At the rSCAN level, Pb<sub>4</sub>SnSTe<sub>4</sub> [I4/mmm] shows a hole effective mass m<sub>h</sub>* harmonically averaged over directions of 0.111 m_e.
At the GW (G₀W₀@HSE06) level, Mg<sub>2</sub>AgGaTe<sub>3</sub>Se [Cm] shows a theoretical minimum direct band gap of 2.675 eV.